Calculated properties

According to r²SCAN on HSE06 geometries, the oxygen vacancy paired with a zirconium atom occupying a hafnium lattice site in ferroelectric orthorhombic HfO2 (charge +1, spin 1/2, on the O site with 3 Hf at a mean 2.10 Å, about C1 symmetry, nucleus: Hf with 6 O at 2.03 to 2.18 Å, 3.88 Å from the atom with the most spin) (remark: the electron may be partly the host's own) has a local spin population from Voronoi analysis of 0.181 electrons.
At the HSE06 level, a tungsten atom occupying a hafnium lattice site paired with a scandium atom occupying a hafnium lattice site in Hf1 O4 Zr1 (Pc) (polar orthorhombic phase, Hf and Zr in alternate (001) planes, charge 0, spin 1/2, about C1 symmetry, nucleus: Zr with 7 O at 2.03 to 2.25 Å, 3.47 Å from the atom with the most spin) shows a local spin population from Voronoi analysis of 0.003 electrons, a s contribution to the site's PAW-sphere spin magnetisation of 0.002 electrons and a d contribution to the site's PAW-sphere spin magnetisation of 0.002 electrons.